monoclinic HfO<sub>2</sub>, pair made of Zr at the Hf position and S at the O position, charge +1, spin 1/2, on the O site with 3 Hf at a mean 2.08 Å, about C1 symmetry, nucleus: O with 1 Zr at 2.06 Å and 2 Hf at 2.10 to 2.15 Å, 3.0 Å from the atom with the most spin | PBEsol on HSE06 geometries (remark: this charge is never the stable one) | isotropic hyperfine interaction with the oxygen-17 nucleus: -4.46 MHz | axial component of the ¹⁷O hyperfine tensor, (A∥ − A<sub>iso</sub>)/2: -4.07 MHz | ¹⁷O quadrupolar coupling constant C<sub>Q</sub>: 1.43 MHz | integrated spin magnetization in the atom's Voronoi volume: 0.029 electrons
reaction Co(tmeda)Cl2* → CoCl2* + tmeda* on Si-terminated CoSi2(111) precovered with 6.1 I per nm², 1.49 nm² cell, tmeda: tetramethylethylenediamine | harmonic transition-state theory on RPBE//rev-vdW-DF2 (remark: the layer rearranges into a higher form than its reference, and a lower one may exist; the search may have missed a lower arrangement of the layer; getting through the layer probably has a higher barrier; may be too fast, as any rise to the separated fragments isn't counted) | log10 of the reactive sticking coefficient at 300 °C, neglecting site blocking by the layer: -28.5
Ru(acac)3 adsorbed on Zn-precovered Ru(0001) (15.7 Zn/nm²), 1.59 nm² cell, acac: acetylacetonate | r2SCAN+rVV10//rev-vdW-DF2 (remark: the same calculation in rev-vdW-DF2 missed its lab check on clean surfaces; it binds differently on the clean surface) | change in adsorption energy relative to the clean surface (positive = weaker binding): 3.06 eV
second transition state in the aqueous cleavage of the Ge-Si bond of GeH(SiH3)(OH)-SiH3 (a cluster model of SiGe) by F⁻ with NH4⁺, 3 further explicit waters, etchant at 1 mol/L, its parts already together, direct path with no adduct; at this point: H transfer | B3LYP-D4/C-PCM | internuclear distance of the scissile Ge–Si bond to the leaving group: 4.081 angstrom | magnitude of the unstable-mode frequency: 1068 cm⁻¹
wet-etch cleavage of the Si–Sb linkage in SiF<sub>3</sub>–SbH<sub>2</sub> by OH⁻ in aqueous solution, a cluster model for antimony-doped silicon, 3 additional explicit H₂O, etchant at 1 mol L⁻¹, associative reaction path | DLPNO-CCSD(T)/CBS//B3LYP-D4 plus ωB97M-V/SMD solvation (remark: this method missed its lab check; no saddle was found, so a constrained structure stands in for it) | activation free energy ΔG‡ from the isolated reactants to TS1 at 25 °C (H transfer with formation of the Si-O bond): 38.3 kJ mol⁻¹
hydroxylated (0001) slab of wurtzite ZnO (bridging OH: 5.6 nm⁻²), surface O atom (bonded to 2 H and Zn; donating 3 H bonds to O; 0.5 Å above the adsorbate-free surface's top heavy atom) beside reacted H2O2 (split into HO2 (on Zn) and H (on O)), surface concentration Γ = 0.92 nm⁻² | r2SCAN ΔSCF on r2SCAN+rVV10 geometries (remark: the slab has an unscreened polarization field; other products may be lower) | core-hole screening contribution to the O 1s BE shift relative to the substrate signal: 1.80 eV
Ni<sub>3</sub>Si (#221), Li at the Si position, chemical potentials bounded by the elemental phases or spontaneous vacancy formation, competing compounds not considered | RPBE on r2SCAN geometries (remark: not checked against measurements) | solution energy of Li under Ni-rich conditions, relative to bulk Li: 0.10 eV | solution energy of Li under Si-rich conditions, relative to bulk Li: 1.80 eV
reaction SiH<sub>3</sub>CH<sub>3</sub>* → CH<sub>3</sub>* + SiH<sub>3</sub>* on Co/Si-terminated CoSi(100) precovered with 8.5 Cl per nm², A = 1.17 nm² | RPBE//rev-vdW-DF2 (remark: the saddle has no imaginary mode on a rigid slab; the layer rearranges into a higher form than its reference, and a lower one may exist; it binds differently on the clean surface; the clean surface's value is doubtful) | ΔE<sub>TS</sub> relative to the clean surface (gas-phase reference for both): 3.57 eV
Si at the coincidence interface of Ir(111) with TiN(001), one solute atom per 1.02 nm², matched at 16:11 surface cells, rotated by 4.3°, TiN strained by 3.6% and 0.3% | PBEsol (remark: the same calculation in r2SCAN missed its lab check; an idealized interface, with no sites tried inside the TiN) | Rice-Wang change in work of separation per solute atom, solute on the Ir fracture surface (negative if embrittling): -0.25 eV
GeH<sub>4</sub> oxidative addition at the iridium center of Ir(acac)(CO)<sub>2</sub> yielding IrH(GeH<sub>3</sub>)(acac)(CO)<sub>2</sub> in the gas phase, acac: acetylacetonate | ωB97X-D3(BJ) | activation entropy ΔS‡ at 298 K and 1 bar for the singlet pathway from isolated reactants: -142.3 J/(mol K) | ΔZPE‡ (singlet, relative to separated reactants): 1.8 kJ mol⁻¹
gas-phase ligand exchange MnCp2 + Al(CH3)3 → Mn(CH3)Cp + Al(CH3)2Cp | ωB97M-V//ωB97X-D3(BJ) (remark: not checked against measurements; a ground state's spin is unsure) | Δ<sub>r</sub>H(298 K): 59.6 kJ mol⁻¹ | Gibbs free energy of the products relative to the reactants at 100 °C and 1 bar: 58.1 kJ mol⁻¹ | Gibbs free energy of the products relative to the reactants at 200 °C and 1 bar: 57.3 kJ mol⁻¹ | Gibbs free energy of the products relative to the reactants at 300 °C and 1 bar: 56.5 kJ mol⁻¹ | Gibbs free energy of the products relative to the reactants at 400 °C and 1 bar: 55.7 kJ mol⁻¹
2H-MoTe2 (P63/mmc), Li on Mo's site | DD-RSH-CAM (remark: a charge may not be stable) | lowest charge state that is stable: -3 e
cleavage of the Si–O bond by aqueous HF<sub>2</sub>⁻ in the SiH(GeH<sub>3</sub>)<sub>2</sub>-OH cluster model of SiGe, 3 additional explicit H₂O, etchant at 1 mol L⁻¹, associative reaction path | LC-ωPBE-D3(BJ)/SMD//B3LYP-D4 (remark: this method missed its lab check) | Gibbs free energy of activation ΔG‡ at 25 °C for the greatest climb from the reactants or any previously reached minimum: 62.3 kJ mol⁻¹ | decadic logarithm of the Eyring–Polanyi rate per bond in s⁻¹ at 25 °C with etchant at 1 mol dm⁻³: 1.9
SiIOCH(CH<sub>2</sub>N(CH<sub>3</sub>)<sub>2</sub>)(CH<sub>3</sub>)* → dmap* + SiI* over NiSi(010), Ni/Si termination, axes b < a < c, dmap: 1-dimethylamino-2-propoxide | RPBE//rev-vdW-DF2 (remark: not checked against measurements) | reaction energy with each species adsorbed separately: -0.54 eV
amorphous In-Ga-Zn-O (In:Ga:Zn = 1:2:1), O atom (bonded to 1 In and 2 Ga at 1.85 to 2.23 Å), defect-free, melt-quenched sample 6 | LAK on r2SCAN geometries (remark: such values missed their lab check; a learned potential made the glass) | C_Q(¹⁷O): -3.55 MHz
ordered ZnSe<sub>0.25</sub>S<sub>0.75</sub> (#215), Co interstitial defect, ordered phase of the alloy | r2SCAN (remark: a lower state may be missing) | no. of unpaired e⁻ (charge +2): 3 | no. of unpaired e⁻ (charge +1): 2 | no. of unpaired e⁻ (charge 0): 1 | μ_Co in the PAW sphere at defect charge state q = +2: 2.33 μ_B | μ_Co in the PAW sphere at defect charge state q = +1: 1.86 μ_B | μ_Co in the PAW sphere at defect charge state q = 0: 1.15 μ_B
one Ir atom filling a single Ta vacancy 4.0 Å beneath the Al-terminated (110) facet of Al<sub>3</sub>Ta | rev-vdW-DF2 (remark: this method missed its lab check on pure metals) | substitution energy of Ir for Ta relative to bulk Ir and bulk Ta: -0.14 eV
amorphous InGaZnO4 of low density (5.53 g/cm³), In atom (neighbours O at 2.01, 2.11, 2.16, 2.17 and 2.22 Å; nearest metal Ga at 2.93 Å; 5.87 Å from the defect) at an O vacancy holding one H (charge 0; as H on metal; the missing O was bonded to 1 In, 1 Ga and 1 Zn; nearest metals Ga at 1.7 Å, Zn at 2.2 Å, In at 2.3 Å, Ga at 2.8 Å and Ga at 3.3 Å) | LAK on r2SCAN geometries (remark: a learned potential made the glass; it may ionize in a larger cell; this form is never the stable one in HSE06) | N<sub>s</sub>↑ − N<sub>s</sub>↓ in the atom's PAW sphere: 0.006 electrons | n<sub>p</sub>↑ − n<sub>p</sub>↓ within the atomic PAW sphere: 0.002 electrons | d-projected spin population within the atomic PAW sphere: 0.001 electrons
amorphous In-Ga-Zn-O (In:Ga:Zn = 2:3:1), random O atom, undefected | r2SCAN with half a core hole (remark: such values missed their lab check; a learned potential made the glass) | centroid of the O K-edge X-ray absorption spectrum between 528 and 548 eV, broadened by 1 eV, aligned to the experimental peak of ZnO and averaged over the 4 sites where O is coordinated by 1 In, 2 Ga and 1 Zn: 538.86 eV | centroid of the O K-edge X-ray absorption spectrum between 528 and 548 eV, broadened by 1 eV, aligned to the experimental peak of ZnO and averaged over the 3 sites where O is coordinated by 1 In, 1 Ga and 1 Zn: 538.73 eV
amorphous In-Ga-Zn-O (In:Ga:Zn = 4:1:1), O atom (neighbours In at 2.09 Å (which has 6 O), In at 2.10 Å (5 O), In at 2.11 Å (6 O)), pristine structure from quench run 5, 1 eV line broadening, absolute energy scale set by the measured peak of ZnO | LAK with a full core hole on r2SCAN geometries (remark: such values missed their lab check; a learned potential made the glass) | O K-edge onset energy (σ = 0.25 Mb): 531.35 eV | centroid energy of the O K-edge absorption spectrum between 528 and 548 eV: 538.07 eV | energy of the 1st of 2 peaks in the oxygen K-edge X-ray absorption spectrum: 533.1 eV | energy of the 2nd of 2 maxima in the oxygen K-edge X-ray absorption spectrum: 537.8 eV
a-In<sub>2</sub>O<sub>3</sub>, In atom (with a share of the trapped electrons; neighbours O at 2.11, 2.24, 2.36 and 2.37 Å; nearest metal In at 2.82 Å; 2.71 Å from the defect) at interstitial H (charge -1; as a hydroxyl; nearest metals In at 2.5 Å, In at 2.6 Å, In at 2.7 Å, In at 2.8 Å and In at 2.9 Å) | r2SCAN (remark: not checked against measurements; a learned potential made the glass; it may ionize in a larger cell; metals trap two of the electrons, and in HSE06 such forms are almost never as stable as charge +1; includes a lasting rearrangement of the glass; without the cell's charged background, about 0.2 eV higher per unit of positive charge; with the core hole its sign may differ) | ΔE<sub>B</sub>(In 1s, initial state) with respect to the pristine-film In average: 0.73 eV | In 1s binding energy shift in the initial-state approximation, relative to the same atom without the defect: 0.55 eV
LiF(100) slab, ligand transfer F* + Si(CH3)3(OCH3) → OCH3* + SiF(CH3)3, which hands OCH3 to a top Li atom (originally bonded to 5 F), cell area 1.18 nm² | r2SCAN+rVV10 (remark: a surface atom is also pulled from its site; the product has a lower form) | ZPVE correction to ΔE<sub>rxn</sub> (separated products relative to separated reactants): 0.05 eV
fluorinated α-Al<sub>2</sub>O<sub>3</sub>(0001) with 10.2 F/nm², ligand transfer F* + Al(CH3)3 → CH3* + AlF(CH3)2, which hands CH3 to a top Al atom (originally bonded to 2 O and 2 F; already with 1 CH3 in place of as many F), cell area 1.37 nm² | ωB97M-V//r2SCAN+rVV10 (remark: not checked against measurements; the ligand ends on another atom; the starting surface has a lower form) | ΔE<sub>r</sub> from isolated reactants to desorbed products: -0.43 eV
a single Ge adatom on bare GaAs(110) | transition-state theory on PBEsol with r2SCAN+rVV10's prefactor (remark: the same calculation in r2SCAN+rVV10 missed its lab check on barriers) | jump rate per path in the next-easiest direction after the easiest at 25 °C: 0.00042 s⁻¹ | jump rate per path in the next-easiest direction after the easiest at 100 °C: 0.60 s⁻¹ | jump rate per path in the next-easiest direction after the easiest at 250 °C: 2300 s⁻¹ | jump rate per path in the next-easiest direction after the easiest at 400 °C: 230000 s⁻¹
substitutional Nb on a top-layer site of the ferromagnetic Ni(100) surface | RPBE on rescaled rev-vdW-DF2 geometries (remark: the same calculation in rev-vdW-DF2 missed its lab check on pure metals) | E<sub>f</sub>(Nb_Ni) vs. solid Nb and FM bulk Ni: -0.50 eV | segregation energy relative to the equivalent site 5.2 Å below the surface (negative if this site is favored): 0.20 eV
amorphous In-Ga-Zn oxide (In:Ga:Zn = 1:1:4), O atom (bonded to 1 Ga and 3 Zn; 2.71 Å from the defect) at an O vacancy with one H 2.1 Å away (charge -1; as H on metal; the missing O was bonded to 1 Ga and 2 Zn; the metals nearest to the vacant site are Ga at 1.5 Å, Zn at 1.6 Å, Zn at 1.9 Å, Ga at 3.3 Å and Zn at 3.4 Å) | r2SCAN (remark: such values missed their lab check; a learned potential made the glass; it may ionize in a larger cell; metals trap two of the electrons, and in HSE06 such forms are almost never as stable as charge +1) | C_Q(¹⁷O): 2.02 MHz | electric field gradient asymmetry parameter: 0.47
cassiterite (SnO<sub>2</sub>), Mn at the Sn position, spin-polarized, total moment 4 μB at charge state +1 and 3 μB at charge state 0 | DD-r2SCAN + one-dimensional multiphonon theory with HSE06 coupling (remark: from an extrapolated curve; near or past the s-wave limit, so it only shows fast capture; such values missed their lab check badly, and real capture can be far faster) | direct NMP hole capture cross section, 300 K, charge state 0: 9.8e-14 cm²
a-Ga-Zn-O (cation ratio Ga:Zn = 1:2), Zn atom (bonded to 4 O; to 3 O without the defect; 1.81 Å from the defect) at an O vacancy (charge 0; the missing O was bonded to 4 Zn; nearest metals Zn at 1.7 Å, Zn at 1.8 Å, Zn at 2.0 Å, Zn at 3.1 Å and Zn at 3.3 Å) | r2SCAN (remark: such values missed their lab check; a learned potential made the glass) | ⁶⁷Zn NMR quadrupolar coupling parameter C_Q: 26.0 MHz | electric field gradient asymmetry parameter: 0.33
rutile TiO<sub>2</sub> (#136), Hg at the Ti position, charge -1, spin 1/2, about Ci symmetry, nucleus: O with 3 Ti at 1.95 to 1.96 Å, 4.55 Å from the atom with the most spin, mean of 2 alike | DD-PBE0 on HSE06 geometries (remark: this charge is never the stable one) | isotropic hyperfine interaction with the oxygen-17 nucleus: -2.53 MHz | axial component of the ¹⁷O hyperfine tensor, (A∥ − A<sub>iso</sub>)/2: -0.89 MHz | ¹⁷O quadrupolar coupling constant C<sub>Q</sub>: 1.31 MHz | integrated spin magnetization in the atom's Voronoi volume: 0.005 electrons
extra Ag atom in organosilicate glass (SiCOH) with CH<sub>2</sub> as a quarter of its bridges, +1 charge state, average over supercells | PBEsol on r2SCAN geometries (remark: not checked against measurements; the glass is a bond-switching model) | diffusion barrier for 10 Å of travel starting at the global-minimum site: 0.66 eV
ordered Ga<sub>0.5</sub>Al<sub>0.5</sub>Sb (#115), Ca at the Al position, ordered phase of the alloy | r2SCAN+rVV10 | no. of unpaired e⁻ (charge 0): 1 | no. of unpaired e⁻ (charge -1): 0.0 | μ_Ca in the PAW sphere at defect charge state q = 0: 0.01 μ_B
a-In-Ga-O (cation ratio In:Ga = 2:1), O atom (bonded to 2 In and 1 Ga; 3.96 Å from the defect) at two interstitial H from a split H2 (charge 0; as one H on metal and a hydroxyl; the metals nearest to either H are In at 1.8 Å, Ga at 2.6 Å, In at 2.7 Å, In at 2.7 Å and In at 2.8 Å) | HSE06 on r2SCAN geometries (remark: such values missed their lab check; a learned potential made the glass) | C_Q(¹⁷O): 6.35 MHz